According to r2SCAN on r2SCAN+rVV10 geometries, a substrate-free ZrO$_{2}$ film 6 cation layers thick, cut parallel to the (001) plane of the antipolar Pbca crystal (Miller indices based on a 10.1 × 5.3 × 5.1 Å unit cell, unpassivated, 2 Al_Zr + 1 V_O per 53 Å² cell, Al in the surface cation layer) (remark: the same calculation in r2SCAN+rVV10 missed its lab check; the doped film is only metastable with the dopants in the middle; includes a rearrangement of a face with the dopants in the middle) has a solute segregation energy E$_{segr}$ from the film's mid-thickness (negative for favourable segregation) of -0.977 eV per Al.
At the LDA on r2SCAN+rVV10 geometries level, an unsupported 6-cation-layer (010) slab cleaved from ferroelectric o-HfO$_{2}$ (Pca21) (polar axis c, 2×1 cell, bare, doped with 2 Al for Hf and 1 O vacancy per 53 Å² cell, dopants in the outermost cation layer at the face with the higher vacuum level before doping) (remark: the same calculation in r2SCAN+rVV10 missed its lab check; the doped film is only metastable with the dopants in the middle) shows a solute segregation energy E$_{segr}$ from the film's mid-thickness (negative for favourable segregation) of -0.480 eV per Al.